DFT results

We ran hybrid DFT (HSE06) on a Se-on-P substitution (Se_P) in Pa₃P₄ (#220) (1 out of 16) and found that its DOS within ~0.4 eV of EF is 0.788 states/eV per atom.

When a neutral O-site vacancy (V_O) in Ba₃SbO₆ (#148) (vs. pure elements, 30 atoms/cell) is calculated with hybrid DFT (HSE06) (remark: doubtful: it includes the strain energy of another functional's geometry), the formation energy is -2.50 eV.

We ran DFT (r2SCAN) on Ag substituting for Au (site 1 of 3) in Sr2MgAu4Ge3 (P-4m2) (1 in 16) and found that its a is 4.461 Å, its c is 10.93 Å, its average of the 4 shortest interatomic distances from the doping site is 2.693 Å and its atomic volume change ΔΩ/Ω0 is 0.055 %.

We ran PET-OMat-S (machine-learned potential) on Na₄C₄P₃N (#42) and found that its formation enthalpy is 0.37 eV per atom.

We ran PBEsol+D3(BJ) on an Al-on-Pb substitution (Al_Pb) in orthorhombic perovskite PbCsCl₃ (Al doping level: 25%) (remark: doubtful) and found that its total spin magnetic moment of the cell is 0.333 μB and its highest spin moment of any atom is 0.054 μB.

When Zn substituting for Cr in a sheet of CrPS3Te (1 in 6) is calculated with MGGAC, the electron affinity is 6.11 eV.

When a Sb-on-Ta substitution (Sb_Ta) (site 2 of 4) in Nb₄Ta₄CN₃ (#156) (1 out of 16) is calculated with DFT (r2SCAN), the a is 3.107 Å, the c is 19.80 Å, the average of the 3 shortest interatomic distances from the doping site is 2.721 Å and the atomic volume change ΔΩ/Ω0 is 1.186 %.

We ran hybrid DFT (HSE06) on the Pd₄Cr (110) surface (#87) (12.9 Å thin film) (remark: not the ground state) and found that its calculated VBM–CBM gap is 0.00 eV.

When neutral antisite In on the Sc sublattice (In_Sc) in In₅RhSc (#123) (supercell size: 28 atoms) is calculated with DFT (PBEsol), the DOS within ~0.4 eV of EF is 0.385 states/eV per atom.

We ran vdW-DF-cx on a neutral B interstitial (Bᵢ) in AlV₂ (#139) (aluminum-rich, 27 atoms/cell) (remark: doubtful: it includes the strain energy of another functional's geometry) and found that its formation energy is 0.73 eV.

When Tl substituting for Al (next to 6 Al and 6 Mn) in MnAl2 (Cmcm) (1 in 24) is calculated with DFT (r2SCAN) (remark: not the ground state), the a is 3.747 Å, the unit cell dimension b is 12.16 Å, the c is 3.759 Å, the average of the 12 shortest interatomic distances from the doping site is 2.794 Å and the atomic volume change ΔΩ/Ω0 is 2.372 %.

When the Al₂CS (110) surface (#122) (10.6 Å thin film) is calculated with r²SCAN+D3(BJ), the valence band maximum below the vacuum level is 5.34 eV.

When the ZnHgTe₂ (100) surface (#33) (7.7 Å thin film) is calculated with HSEsol, the calculated minimum direct band gap is 1.798 eV.

We ran optPBE-vdW on a Sb-on-Se substitution (Sb_Se) (2-fold site) in PbSe₃ (#62) (1 out of 24) and found that its total spin magnetic moment of the cell is 0.926 μB and its highest spin moment of any atom is 0.180 μB.

When Pt₄NiCo₃Fe₄ (#44) is calculated with DFT (PBEsol), the DOS within ~0.4 eV of EF is 0.706 states/eV per atom, the DOS spin polarization near EF is -41.30 %, the highest spin moment of any atom is 2.877 μB and the alloy formation enthalpy from the P63/mmc parent compounds FeCoPt and FeNiPt is -0.682 meV per atom.

When the RuNbGe (112̄0) surface (#187) (8.5 Å thin film) is calculated with r²SCAN+D3(BJ)+SOC, the calculated VBM–CBM gap is 0.00 eV.